DFT results

crystal; symmetry; measured; method; remark; result
tetragonal AgGaTe2(110) contacted by hexagonal Ti(10-10); -; -; r2SCAN+rVV10 with HSE06 band edges; this method failed a lab check: a barrier's change between two metals on one substrate; "φBn 0.362 eV; φBp 0.697 eV"
I-4 ZnIn2Se4(100) on F-43m InP(100); -; -; r2SCAN+rVV10 with HSE06 band edges; -; "VBO (ZnIn2Se4 − InP) -0.281 eV; CBO (ZnIn2Se4 − InP) 0.153 eV"
two-layer LuCl(OH)2 (bulk space group 62); -; -; r2SCAN+rVV10; -; "reversible work of separation per unit interface area 0.787 J/m2; interfacial shear stiffness 50.2 GPa/nm; interlayer gap d_gap (nucleus to nucleus) 0.919 angstrom"
AlxGa1−xN (x = 0.625)/AlN heterostructure, coherently strained to (10−10)-oriented AlN; -; -; HSE06 with spin–orbit coupling; -; "CBO (AlN − Al0.625Ga0.375N) 0.550 eV; calculated Eg(Al0.625Ga0.375N) 4.71 eV; calculated Eg(AlN) 5.64 eV"
Ir4BeZn2Ga; P4/mmm; -; PBEsol; -; "rigidity modulus 103 GPa; E 271 GPa"
P42/nmc HfO2(101) on Fd-3m Ge(111), fit 2; -; the interface of Ge with HfO2: valence band offset = 3 eV (Ge's edge is the higher, MOCVD film, internal photoemission), conduction band offset = 2.2 eV (HfO2's edge is the higher, film, oxide grown by MBE, internal photoemission); r2SCAN+rVV10 with HSE06 band edges; -; "VBO (HfO2 − Ge) -4.17 eV; CBO (HfO2 − Ge) 1.47 eV"
cubic Na2Se(111) deposited on monoclinic SnNb2O6(100); -; -; r2SCAN+rVV10; -; "work of separation (WoS) 0.648 J/m2; shortest film–substrate distance 2.27 angstrom; dipole potential step across the interface -1.61 eV"
cubic ScB12(100) deposited on cubic LiCl(100); -; -; r2SCAN+rVV10; -; "shortest film–substrate distance 2.80 angstrom; dipole potential step across the interface 0.563 eV"